First-principles data

crystal, space group, system, functional, result
Ni2PtPd, No. 12, (001) in-plane biaxial strain of -2%, WC, magnetic moment per atom 0.50 μB per atom
ordered Ta0.5Nb0.5N, No. 187, (10-10) in-plane biaxial strain of +1.2%, revTPSS, density of electronic states g(E) within roughly 0.2 eV on either side of the Fermi level 0.180 states/eV per atom; Fermi-surface average of vF 4.345 10⁵ m/s